Computed values

1. Ru7Co in P4/mmm, tetragonal, under uniaxial strain of +1.6% in the [001] direction: DFT (PBE) average DOS within approximately ±0.2 eV of the Fermi level 1.128 states/eV per atom
2. ordered CdS0.5Se0.5 in R3m, rhombohedral: DFT (PBEsol) hole conductivity effective mass (directional harmonic mean) 0.182 m_0